According to DFT-LDA, Mo10B4AsP in No. 97 (+1% uniaxial strain parallel to [100]) has a D(E) averaged from about 0.4 eV below to about 0.4 eV above EF of 0.676 states/eV per atom.

According to optB88-vdW, La8P3NS3 in No. 166 (+2% biaxial strain parallel to (10-10)) has a D(E) averaged from about 0.4 eV below to about 0.4 eV above EF of 0.619 states/eV per atom.

At the r²SCAN level, Bi2AgF8 in No. 12 (under 20 GPa pressure) (remark: doubtful: the average over energy may be far from the value at the Fermi level itself, and can even change the other way) shows a D(E) averaged from about 0.4 eV below to about 0.4 eV above EF of 0.271 states/eV per atom.

At the r2SCAN+SOC level, Sn3Ag3Y3SrBa2 in No. 44 shows a D(E) averaged from about 0.4 eV below to about 0.4 eV above EF of 0.522 states/eV per atom.

According to r²SCAN, ordered Sn1.5Si0.5Pb in No. 156 has a D(E) averaged from about 0.4 eV below to about 0.4 eV above EF of 0.165 states/eV per atom.

According to OFR2, CoNb in No. 62 has a D(E) averaged from about 0.4 eV below to about 0.4 eV above EF of 1.049 states/eV per atom.

According to EV93, La3MnSb5 in P63/mcm (on the lattice of La3TiSb5) (remark: doubtful) has a D(E) averaged from about 0.4 eV below to about 0.4 eV above EF of 0.492 states/eV per atom.

According to TASK, SnAl5Pd3Ru3 in No. 35 (+1% (001) biaxial strain, out-of-plane dimension fixed) has a D(E) averaged from about 0.4 eV below to about 0.4 eV above EF of 0.209 states/eV per atom.

At the r²SCAN level, Zn4Pt4RhIr3Sc4 in No. 215 shows a D(E) averaged from about 0.4 eV below to about 0.4 eV above EF of 0.352 states/eV per atom.

According to HLE17, Pd3O8 in No. 148 (at the lattice parameters of Ni3O8) has a D(E) averaged from about 0.4 eV below to about 0.4 eV above EF of 0.502 states/eV per atom.

At the BEEF-vdW level, RuCo3Rh8Mo4 in No. 8 shows a D(E) averaged from about 0.4 eV below to about 0.4 eV above EF of 0.815 states/eV per atom, a spin polarisation in the vicinity of the Fermi level of -1.91 % and a maximum local spin moment of 1.127 Bohr magnetons.

At the GGA-PBEsol level, Y3Co7Pt2 in R-3m shows a D(E) averaged from about 0.4 eV below to about 0.4 eV above EF of 1.209 states/eV per atom, a spin polarisation in the vicinity of the Fermi level of -53.98 % and a maximum local spin moment of 1.336 Bohr magnetons.

At the r2SCAN+D3(BJ) level, TiPt3S3Te4Se in Cm shows a D(E) averaged from about 0.4 eV below to about 0.4 eV above EF of 0.234 states/eV per atom.

At the PBEsol+D3(BJ) level, YPdSb2 in P4/nmm shows a D(E) averaged from about 0.4 eV below to about 0.4 eV above EF of 0.546 states/eV per atom and a frequency of the highest optical mode at Γ in the computed cell of 192.5 cm^-1.

According to HLE17, Pb3SnMg4Sr4 in No. 6 (at the lattice parameters of Sr4Mg4Ga3Sn) has a D(E) averaged from about 0.4 eV below to about 0.4 eV above EF of 0.137 states/eV per atom.

According to optPBE-vdW, Pd2ZrSi3 in No. 139 has a D(E) averaged from about 0.4 eV below to about 0.4 eV above EF of 0.362 states/eV per atom.

According to r²SCAN, Zr4MoHfN6 in No. 6 (under uniaxial strain of +2.4% in the [001] direction, other dimensions fixed) has a D(E) averaged from about 0.4 eV below to about 0.4 eV above EF of 0.318 states/eV per atom, an elastic strain energy of 8.720 meV/atom and a σ_uniaxial (tensile > 0) of 9.870 GPa.

At the HSE06+D3(BJ) level, Ta4Sn4TeSe3 in No. 107 (+1% biaxial strain parallel to (001)) shows a D(E) averaged from about 0.4 eV below to about 0.4 eV above EF of 0.349 states/eV per atom, an elastic strain energy of 1.932 meV/atom and an average in-plane stress (tensile positive) of 1.607 GPa.

At the r2SCAN-L level, Ag3GeS4 in No. 31 (+1% uniaxial strain parallel to [001]) shows a D(E) averaged from about 0.4 eV below to about 0.4 eV above EF of 0.619 states/eV per atom.

According to r²SCAN, Y2Ag2MgGa2 in P-1 (C2/m order) has a D(E) averaged from about 0.4 eV below to about 0.4 eV above EF of 0.523 states/eV per atom.

According to revTPSS, BiCo3O8 in No. 166 (under 20 GPa pressure) has a D(E) averaged from about 0.4 eV below to about 0.4 eV above EF of 0.636 states/eV per atom, a spin polarisation in the vicinity of the Fermi level of -70.81 % and a maximum local spin moment of 0.495 Bohr magnetons.

At the r²SCAN level, ordered ScAs0.5Sb0.5 in No. 166 shows a D(E) averaged from about 0.4 eV below to about 0.4 eV above EF of 0.167 states/eV per atom.

According to GGA-PBEsol, Co10VTa5 in No. 71 (+1.5% biaxial strain parallel to (001)) has a D(E) averaged from about 0.4 eV below to about 0.4 eV above EF of 0.978 states/eV per atom, a spin polarisation in the vicinity of the Fermi level of 3.67 %, a maximum local spin moment of 0.464 Bohr magnetons and an average in-plane stress (tensile positive) of 5.019 GPa.

At the r²SCAN level, AlWO4 in No. 71 shows a D(E) averaged from about 0.4 eV below to about 0.4 eV above EF of 0.204 states/eV per atom and a ΔE relative to the Cmmm configuration of 98.61 meV/atom.